- Zr₃Hf₃As₃P₂N (Cm, #8): r²SCAN avg. distance from P to its 6 NNs 2.554 Å, avg. distance from N to its 6 NNs 2.390 Å